First-principles data

Q: What does r2SCAN+D3(BJ) give for GeBr4 (I-42m) (at 6 GPa)?
A: The CBM effective mass is 0.63 m_0.

Q: What does HSE give for BeHg<sub>3</sub>S<sub>4</sub> (P-43m, #215) (biaxial ε<sub>∥</sub> = +1.2%, (001) plane)?
A: The CBM effective mass is 0.14 m_0.

Task: estimate the HSE result for B<sub>2</sub>PAs (I-42d, #122) (+1.6% uniaxial deformation along [001]).
Answer: CBM effective mass 0.29 m_0

Q: What does GGA-PBEsol give for ScInPbI<sub>6</sub> (P312, #149)?
A: The CBM effective mass is 2.29 m_0.

Task: estimate the SG4 result for MgGaInSe<sub>2</sub>STe (P1, #1).
Answer: CBM effective mass 0.17 m_0

Task: estimate the GGA-PBEsol result for AlBiO<sub>3</sub> (C2/m, #12) (at the lattice parameters of ScBiO<sub>3</sub>).
Answer: CBM effective mass 0.81 m_0

Q: What does HSE06+D3(BJ) give for C<sub>2</sub>H<sub>8</sub>IN (C2/m, #12) (at p = 1.5 GPa)?
A: The CBM effective mass is 0.76 m_0.

Q: What does HSE give for Ba<sub>3</sub>MoO<sub>6</sub> (C2/m, #12) (+2.25% shear deformation between [100] and [010])?
A: The CBM effective mass is 0.80 m_0.

Q: What does r²SCAN give for NiAg<sub>2</sub>Mn<sub>2</sub>O<sub>6</sub> (R-3, #148) (remark: not the ground state; doubtful)?
A: The CBM effective mass is 1.34 m_0.

Q: What does GGA-PBEsol give for ordered ZnS<sub>0.25</sub>Se<sub>0.75</sub> (Amm2, #38) (uniaxial ε_[010] = -1.5%, ε<sub>⊥</sub> = 0)?
A: The CBM effective mass is 0.11 m_0.

Q: What does GGA-PBEsol give for B<sub>2</sub>Al<sub>5</sub>P<sub>7</sub> (R3m, #160) (at p = 4 GPa)?
A: The CBM effective mass is 0.36 m_0.

Q: What does GGA-PBEsol give for m-zirconia (-4.5% uniaxial deformation along [001])?
A: The CBM effective mass is 1.65 m_0.

Q: What does HSE give for Tl<sub>2</sub>MnSiTe<sub>4</sub> (I-42m, #121)?
A: The CBM effective mass is 0.39 m_0.

Task: estimate the PBEsol+D3(BJ) result for C<sub>10</sub>H<sub>6</sub>Tl<sub>2</sub>F<sub>4</sub>N<sub>4</sub> (C2/m, #12) (at p = 1 GPa).
Answer: CBM effective mass 1.99 m_0

As measured, unstrained InGaZnO4 (amorphous) has an electron mass of 0.34 m_e.
Task: estimate the r2SCAN+D4 result for InGaZnO<sub>4</sub> (IGZO) (R3m, #160) (biaxial ε<sub>∥</sub> = +1.5%, (11-20) plane).
Answer: CBM effective mass 0.22 m_0

Q: What does PBEsol+D3(BJ) give for CsHgN<sub>3</sub>O<sub>6</sub> (R3, #146)?
A: The CBM effective mass is 0.35 m_0.

Q: What does r²SCAN give for LaGaN<sub>2</sub> (P3<sub>1</sub>21, #152) (-1.2% uniaxial deformation along [0001])?
A: The CBM effective mass is 1.01 m_0.

Task: estimate the rVV10 result for C14H24Ge2 (C2/m) (remark: doubtful).
Answer: CBM effective mass 2.19 m_0

Task: estimate the DFT-LDA result for Cs<sub>2</sub>BaPb<sub>2</sub>Te<sub>4</sub> (C2/m, #12).
Answer: CBM effective mass 0.26 m_0

Q: What does mBEEF give for C<sub>6</sub>H<sub>7</sub>FO<sub>3</sub> (P1, #1)?
A: The CBM effective mass is 1.84 m_0.

Q: What does GGA-PBEsol give for Cd5HgS3Te3 (Cm) (remark: doubtful: the gap is so narrow that the bands may be inverted)?
A: The CBM effective mass is 0.05 m_0.

Measurements on ZnS (phase not stated) find an electron mass of 0.28 m_e (300 K).
Task: estimate the rev-vdW-DF2 result for ZnS (zinc sulfide) (Cmcm, #63) (remark: doubtful: the gap is so narrow that the bands may be inverted).
Answer: CBM effective mass 0.49 m_0

Task: estimate the rVV10 result for C<sub>3</sub>H<sub>3</sub>BrN<sub>2</sub>O<sub>3</sub> (P2<sub>1</sub>/m, #11) (biaxial ε<sub>∥</sub> = -0.5%, (001) plane).
Answer: CBM effective mass 4.06 m_0

Q: What does r2SCAN+D3(BJ) give for LiAuBr<sub>2</sub> (R-3m, #166)?
A: The CBM effective mass is 0.45 m_0.